{"formula": "AuPO2", "sg": "Pm", "xc": "r2SCAN+rVV10", "remark": "doubtful: the gap is so narrow that the bands may be inverted", "hole eff. mass (directional harmonic avg.) [m_e]": 0.223}
{"formula": "GeSb2Te4", "case": "sheet", "xc": "HSE06@PBE", "remark": "doubtful: the k-points may have missed a band edge, or a crossing of bands", "calculated bandgap energy [eV]": 0.72}
{"formula": "Rb2PbS2", "sg": "Ibam", "xc": "PBEsol", "hole eff. mass (directional harmonic avg.) [m_e]": 2.753}
{"formula": "C1 F1 I3", "sg": "Pnma, #62", "case": "at 3 GPa", "xc": "MACE-MPA-0+D3(BJ) (machine-learned potential)", "atomic volume [Å3/atom]": 27.5}